Calculated properties

Compound; Symmetry; Theory; V/N [Å³ per atom]
CuInSiSe4; I-4; r2SCAN+rVV10; 25
magnesium arsenate; R-3m; r2SCAN; 11